Computed values

We ran DFT (r2SCAN) on Ac1 Na5 O4 (C2/m, No. 12) and found that its enthalpy of formation is -1.87 eV atom⁻¹.
We ran r2SCAN+rVV10 on C10H6CdN10O6 (C2/c) and found that its enthalpy of formation is -0.02 eV atom⁻¹.
When Sb1 Se5 Y7 (Cmcm, No. 63) is calculated with r2SCAN+rVV10, the enthalpy of formation is -1.80 eV atom⁻¹.
When Ba1 Cl6 Na4 (Cmcm, No. 63) is calculated with r2SCAN+rVV10, the enthalpy of formation is -2.36 eV atom⁻¹.
When TlAc(PO4)2 (R-3) is calculated with DFT (r2SCAN), the enthalpy of formation is -2.52 eV atom⁻¹.
We ran r2SCAN+rVV10 on I1 K5 O2 (Cmcm, No. 63) and found that its enthalpy of formation is -1.27 eV atom⁻¹.
We ran r2SCAN+rVV10 on Bi1 Cl6 In2 K1 (R3, No. 146) and found that its enthalpy of formation is -1.33 eV atom⁻¹.
When Th5Sn4 (P63/mcm) is calculated with DFT (r2SCAN), the enthalpy of formation is -0.67 eV atom⁻¹.